Simulation summary

Task: estimate the r2SCAN ΔSCF on r2SCAN+rVV10 geometries result for a surface Hf atom (bonded to 6 O, and to O of the adsorbate; 1.6 Å below the adsorbate-free surface's top heavy atom) beside intact adsorbed benzaldehyde on surface-hydroxylated m-HfO₂(1̄11) (2.3 OH_t and 2.3 OH_br per nm²) (surface coverage 0.76 nm⁻²) (remark: its lab check passed, but had no case like this; its calibration, in a metal, may not carry over; less sure for a transition metal in a compound).
Answer: Hf 4f7/2 BE (vs. E_vac of the adsorbate-free surface, one-point calibration to experiment) 21.64 eV

Q: What does transition-state theory on optB88-vdW//r2SCAN+rVV10 give for the reaction Hf(NMe2)4 → Hf(NMe2)3* + NMe2* (Hf(NMe2)4 = tetrakis(dimethylamido)hafnium) at a full inhibitor layer of 3-hexyne (bound by hexyne → C6H9* + ½ H2; 2.7 per nm²) on bare Cu(111) (1.48 nm² cell, gas at 10 Pa) (remark: not checked against measurements; an unconfirmed saddle; the product can fall back, so it assumes a further step that takes 1 s; with estimated vibrations)?
A: The log₁₀ of the net reaction rate per surface site (s⁻¹) at 150 °C, side reactions ignored is -30.2, the log₁₀ of the net reaction rate per surface site (s⁻¹) at 250 °C, side reactions ignored is -28.0 and the log₁₀ of the net reaction rate per surface site (s⁻¹) at 350 °C, side reactions ignored is -26.4.

Q: What does LAK on r2SCAN geometries give for an O atom (bonded to 1 In, 1 Ga and 2 Zn at 1.90 to 2.32 Å) in amorphous InGaZnO₄ with a low mass density of 5.53 g cm⁻³ (pristine, quenched model 1) (remark: such values missed their lab check; a learned potential made the glass; the sign means little, as η is near 1)?
A: The ¹⁷O quadrupole coupling C_Q (eQV_zz/h) is -1.00 MHz.

Task: estimate the ωB97M-V/SMD//B3LYP-D4 result for the first intermediate in the aqueous cleavage of the Si-N bond of SiF-NH at a corner of the cage Si4(NH)6, whose other corners bear H (a cluster model of silicon nitride) by HF2⁻ (3 further explicit waters, etchant at 1 mol/L, associative path; at this point: adduct).
Answer: Wiberg index of the scissile Si–N bond to the leaving group 0.72, q_IAO(central Si) 1.86 e and IAO partial charge of the leaving nitrogen atom -1.18 e